crystal & space group & case & method & remark & result \\
\hline
diamond-cubic germanium & - & copper substitutional, at the measured lattice, charge 0, spin 1/2, about Cs symmetry, nucleus: Ge with 4 Ge at 2.45 to 2.46 Å, 6.17 Å from the atom with the most spin, mean of 2 alike & HSE06 & probably depends on the cell's size; sensitive to the k-mesh; rough, as it's sensitive to the k-mesh; the isotropic part lacks core polarization & a_iso(⁷³Ge) -3.31 MHz; uniaxial part (A∥ − A_iso)/2 of the Ge-73 hyperfine tensor -2.08 MHz \\
cubic cobalt disilicide & Fm-3m & vacancy-mediated rhodium diffusion, occupying the Co lattice site, associated with a missing Co atom & r2SCAN & not checked against measurements; an upper bound; activation energies built on it missed their lab check & migration barrier in all three dimensions 2.44 eV; highest transition-state energy among the impurity hops, referenced to the ground-state impurity–vacancy complex 1.67 eV \\
gas-phase dissociative ionization e⁻ + MgCl(NHtBu) → Mg(NHtBu)⁺ (rearranged) + Cl + 2 e⁻ & - & - & CCSD(T)//ωB97X-D3(BJ) & not checked against measurements & thermochemical onset at 0 K 11.47 eV \\
m-ZrO2 (-111) slab in vacuum (P21/c, 6 cation layers) & - & bare, doped with 1 N for O and 1 F for O per 44 Å² cell, dopants in the second cation layer & one-shot HSE06 on r²SCAN+rVV10 orbitals and geometries & the same calculation in r2SCAN+rVV10 missed its lab check & E_seg relative to the film center (negative favors segregation) -0.098 eV per N \\
the reaction CH3OH* → CH3O* + H* on Rh(211) precovered with 9.4 CO per nm² & - & 1.07 nm² cell & r²SCAN+rVV10//rev-vdW-DF2 & the same calculation in rev-vdW-DF2 missed its lab check on clean surfaces' barriers; the layer rearranges into a higher form than its reference, and a lower one may exist; the slab's lower magnetic state isn't used & activation energy (Ea) relative to the adsorbed reactant state 0.96 eV; reverse Ea relative to isolated adsorbed products 0.74 eV; transition-state destabilisation relative to the clean surface, both energies referenced to the gas (positive = less stable) 0.44 eV \\
sapphire (alumina) & - & chlorine–calcium complex (Cl(O)–Ca(Al)), charge +1, spin 1/2, about C1 symmetry, nucleus: Al with 6 O at 1.80 to 2.04 Å, 2.01 Å from the atom with the most spin & PBEsol on HSE06 geometries & the isotropic part lacks core polarization & isotropic ²⁷Al HFCC -11.6 MHz; b(²⁷Al) = (A∥ − A_iso)/2 0.66 MHz \\
SiO2 on the polar faces of GaN & - & N atom (bonded to 1 Ge at 1.87 Å and 3 Ga at 1.97 to 2.02 Å; bonded to the added Ge; 1.4 Å into the GaN from the interface at the Ga face (0001) of GaN) at a Ga dangling bond (backed by three N) with Ge in place of the Ga (charge +1; spin moment 1 μB; 0.7 Å into the GaN from the interface at the Ga face (0001) of GaN) in a stack & r²SCAN ΔSCF on HSE06 geometries & atoms' shifts narrowly missed their lab check; one small model of the interface; the mean of any spin-split line & N 1s core-level shift relative to the same atom in the defect-free structure 0.98 eV \\
SiH2Cl2* → SiHCl2* + H* on Si-terminated C54-TiSi2(111) with preadsorbed CH3 at 10.3 nm⁻² & - & slab cell with a surface area of 1.36 nm² & rev-vdW-DF2 & this method missed its lab check on clean surfaces' barriers; the layer has a lower arrangement that the search missed; the surface itself rearranges; counts from the reactant's rearranged layer; may include a further rebuilding of the surface; the barrier may be too low, as DFT didn't follow the whole path & ETS − E(gas-phase reactant) 1.48 eV \\
indium antimonide-I & - & gold interstitial & DD-RSH-CAM + a hydrogenic model with r²SCAN's band mass & an unsure finite-size correction; a lower state may be missing; spin-orbit coupling matters here, and is left out; less sure for a partly filled d or f shell; this method missed its lab check & charge-state transition level (0/+) referenced to the VBM 0.44 eV; charge-state transition level (0/+) under the CBM 0.00 eV \\
zinc-blende gallium phosphide & F-43m & iridium at the gallium position & HSE06 & spin-orbit coupling matters here, and is left out; less sure for a partly filled d or f shell & charge-state transition level (0/+) referenced to the VBM 0.53 eV; charge-state transition level (0/+) under the CBM 1.73 eV; charge-state transition level (-/0) referenced to the VBM 1.34 eV; charge-state transition level (-/0) under the CBM 0.92 eV; charge-state transition level (2-/-) referenced to the VBM 1.77 eV; charge-state transition level (2-/-) under the CBM 0.49 eV \\
interstitial Co in amorphous Nb2O5 & - & in charge state +1, EF = (E_VBM + E_CBM)/2, averaged over the most favourable site per cell & r²SCAN+rVV10 on r²SCAN geometries & not checked against measurements; a learned potential made the glass; an electronic state is unsure & insertion energy relative to bulk Co -0.66 eV; E_sol (ref. free Co atom) -5.55 eV \\
near-interface V_S–F complex for h-BN on single-layer MoS2 & - & 1.5 Å from interface 1 in monolayer MoS2 & TASK & one site in one model; one charge is only metastable; includes a wider rearrangement of the stack; the same calculation in HSE06 missed its lab check & energy separation from the monolayer MoS2 VBM up to the (0/-1) transition level 1.92 eV \\
product complex of the gas-phase abstraction Pt(CH3)3Cp + F → Pt(CH2)(CH3)2Cp + HF & - & multiplicity = 2 & ωB97M-V//ωB97X-D3(BJ) & not checked against measurements & enthalpy at 298 K with respect to the infinitely separated reactants -174.5 kJ/mol \\
Q³ α-cristobalite SiO2(101) surface (4.9 SiOH nm⁻²) & - & band of the bend of OH bonded to Hf and Si (the lower in wavenumber of 2 such; one mode per cell) at the reacting site before the step Hf-O-H* + GaMe3 → Hf-O-GaMe2* + CH4 (earlier: HfCl4 binds at O-H and loses Cl as HCl, then H2O replaces the grafted group's Cl with OH, releasing HCl (three times)), 1.6 nm² per periodic cell & rev-vdW-DF2 & not checked against measurements; less sure, as it couples to atoms that were held & infrared band strength per cell for out-of-plane polarisation 27 km/mol \\
reaction RuCp2* → Ru(cyclo[CCHCHCHCH])(Cp)* + H* on Ru(0001) precovered with 3.8 CO per nm² & - & slab cell with a surface area of 1.59 nm² & harmonic transition-state theory on rev-vdW-DF2 & this method missed its lab check on clean surfaces' barriers; any barrier to entering the layer is left out; may be too fast, as any rise to the separated fragments isn't counted & log10 of the reactive sticking coefficient at 300 °C, neglecting site blocking by the layer 0.0 \\
NH2/NH-terminated β-Si3N4(0001) (6.0 NH2 nm⁻², 6.0 NH nm⁻²) & - & band of the Si-N stretch of NH2 bonded to Si (mixed with the rock of CH3 bonded to Si; one mode per cell) at the reacting site after the step N-H* + SiMe3Cl → N-SiMe3* + HCl, 1.5 nm² per periodic cell & rev-vdW-DF2 & such values missed their lab check in r2SCAN+rVV10; the product may have lower forms & ν̃_harm 834 cm-1 \\
Re on Ti's site in amorphous TiSi & - & mean over sites & RPBE on r²SCAN geometries & not checked against measurements; a learned potential made the glass; some hops differ from the host atom's; sites were chosen for an easy hop of the host's atom & defect-pair binding energy with a neighbouring V_Ti (positive: attractive, negative: repulsive) -0.24 eV; relative activation energy for vacancy hopping vs Ti (barrier difference less binding) 0.52 eV \\
bixbyite In2O3 exposing an adsorbate-free (111) plane & - & surface In atom (bonded to 5 O, and to F of the adsorbate; 1.2 Å below the adsorbate-free surface's top heavy atom; one of 4 alike) beside reacted MoF6 (split into F5MoO (with O from the slab, on In) and F (on In)), surface concentration Γ = 0.56 nm⁻² & HSE06 ΔSCF on r²SCAN+rVV10 geometries & its lab check passed, but had no case like this; other products may be lower & EB(In 3d5/2) − EB(substrate In 3d5/2) 0.21 eV \\
normal Hf-O bond in the near-interface region of HfO2 on Ge(001) & - & 1.8 Å into the amorphous HfO2 from interface 1, the upper (001) face of Ge against HfO2, total charge 0, reaction: among the atoms of Hf-O + HF, a step that breaks O-Hf, O-Hf, O-Hf, O-Hf, Hf-O and O-H and forms O-Hf and O-H & r2SCAN & one path at one site in one model; a more direct path may be much lower; not checked against measurements & energy of the transition state with respect to the neutral site plus free HF 0.20 eV \\
individual W adatom at the Cu(111) B-step with triangular microfacets & - & - & transition-state theory on PBEsol with r²SCAN+rVV10's prefactor & the same calculation in r2SCAN+rVV10 missed its lab check on barriers; the adatom is metastable, as it's lower once it enters or rearranges the surface; functionals disagree on its spin & rate constant k(25 °C) per path for hops along the step's lower edge 1.7e+06 s⁻¹; rate constant k(100 °C) per path for hops along the step's lower edge 2.7e+07 s⁻¹; rate constant k(250 °C) per path for hops along the step's lower edge 6.2e+08 s⁻¹; rate constant k(400 °C) per path for hops along the step's lower edge 3.5e+09 s⁻¹ \\
gaseous GaH2(OEt) & - & name: ethoxodihydridogallium & G0W0@ωB97X-D3(BJ)//ωB97X-D3(BJ) & not checked against measurements & IE of occupied level 8, numbered from the top with degenerate levels merged 15.8 eV; IE of occupied level 9, numbered from the top with degenerate levels merged 16.7 eV; IE of occupied level 10, numbered from the top with degenerate levels merged 20.2 eV; IE of occupied level 11, numbered from the top with degenerate levels merged 23.8 eV; IE of occupied level 12, numbered from the top with degenerate levels merged 26.5 eV; IE of occupied level 13, numbered from the top with degenerate levels merged 30.3 eV \\
diamond cubic Si & Fd-3m & Al on Si's site next to interstitial Fe, net spin 4 μB at charge +1 and 3 μB at charge 0 & HSE06 & such barriers missed their lab check, and real ones can be far lower & electron capture barrier from Marcus theory (initial charge state +1) 1.77 eV; Marcus activation energy for hole capture by the defect in charge state 0 0.01 eV \\
gas-phase abstraction Ti(CH3CH(CH3)O)4 + H → Ti(CH3CH(CH3)O)3(CH3C(CH3)O) + H2 & - & - & PBE0-D3(BJ)//ωB97X-D3(BJ) & the same calculation in ωB97M-V missed its lab check on activation energies & activation enthalpy at 298 K relative to the separated reactants on the doublet surface -6.4 kJ/mol \\
gaseous Cr(C6H6) & - & name: (benzene)chromium & binary-encounter-Bethe (BEB) theory on G0W0 levels//ωB97X-D3(BJ) & not checked against measurements & Maxwellian-averaged ionization rate coefficient at an electron temperature of 2 eV 3.7e-15 m³/s; Maxwellian-averaged ionization rate coefficient at an electron temperature of 3 eV 1.4e-14 m³/s; Maxwellian-averaged ionization rate coefficient at an electron temperature of 5 eV 5.2e-14 m³/s; Maxwellian-averaged ionization rate coefficient at an electron temperature of 10 eV 1.8e-13 m³/s \\
MgO(111) with a bridging OH density of 13.1 nm⁻² & - & band of the C-H stretch of CH3 bonded to N (mixed with the antisymmetric C-H stretch of CH3 bonded to N; the 2nd highest in wavenumber of 3 such; 5 modes per cell) at the reacting site after the step O-H* + Hf(NMe2)4 → O-Hf(NMe2)3* + HNMe2, 0.9 nm² per periodic cell & rev-vdW-DF2 & not checked against measurements; the product may have lower forms & infrared band strength per cell for out-of-plane polarisation 180 km/mol \\
near-interface oxygen vacancy in the HfO2/In-terminated InP(001) stack & - & 3.3 Å into the amorphous HfO2 from interface 1, the upper cation-terminated (001) face of InP against HfO2, at a site bonded to 4 Hf & HSE06 & one site in one model; one charge is only metastable; this method missed its lab check & +1/0 trap level above the InP valence band edge 1.97 eV; Ec − E(+1/0), InP -0.65 eV; (+1/0) charge transition level above the VBM of amorphous HfO2 3.66 eV; CTL (+1/0) depth below the a-HfO2 CBM 1.90 eV \\
a-InGaO (In:Ga = 1:1) & - & 9 O atoms (those within 4 Å of the defect) at interstitial H (charge -1; as H on metal; nearest metals Ga at 1.7 Å, In at 1.9 Å, Ga at 2.9 Å, Ga at 3.0 Å and In at 3.5 Å) & r2SCAN & not checked against measurements; a learned potential made the glass; usually not the lowest form at this charge; without the cell's charged background, about 0.2 eV higher per unit of positive charge & average initial-state O 1s BE shift vs. the same atoms in the defect-free cell -0.27 eV \\
amorphous oxide with a metal composition of In:Ga:Zn = 1:3:6 & - & nearest metal to an H on metal at an O vacancy holding one H (charge +1) & LAK ΔSCF on r²SCAN geometries & not checked against measurements; a learned potential made the glass; some sites include a lasting rearrangement of the glass & Ga 2p binding energy shift scatter (1σ, 13 sites where the selected atom is Ga) 0.26 eV; Zn 2p binding energy shift scatter (1σ, 9 sites where the selected atom is Zn) 0.19 eV \\
zinc-blende GaAs & F-43m & Ga on As's site next to N on As's site, in its lowest form at each charge & HSE06 & - & lowest eigenvalue of the elastic dipole tensor in charge state -2, with the Fermi level at the VBM (positive for lattice expansion) -11.5 eV; middle eigenvalue of the elastic dipole tensor, charge state -2, EF at the valence band maximum (positive for lattice expansion) -10.2 eV; P_max(q = -2, EF = E_VBM), largest eigenvalue of the elastic dipole tensor (positive = expansion) -9.4 eV \\
stepped Pt(100) surface with a single In adatom at a close-packed step & - & - & PBEsol & the same calculation in r2SCAN+rVV10 missed its lab check on metal adatoms & adsorption energy at the step foot, relative to the free atom (negative = bound) -4.830 eV \\
rutile GeO2 & P42/mnm & Ir on Ge's site, charge -1, atom: Ge with 6 O at 1.84 to 1.93 Å, 2.9 Å from the defect & PBEsol ΔSCF on r²SCAN geometries & such values missed their lab check & Ge 2p core-electron binding energy shift (ΔCEBE) relative to the pristine lattice -0.62 eV \\
layered hexagonal GaN co-doped with 8.33 cat% Mg and 8.33 cat% Hf, held flat & - & Ga40Mg4Hf4N48 SQS supercell, one configuration, coherent with wurtzite (0001) at -2% biaxial strain & HSE06 on r²SCAN+rVV10 geometries & this method missed its lab check & theoretical band gap Eg (counting any defect levels) 2.98 eV \\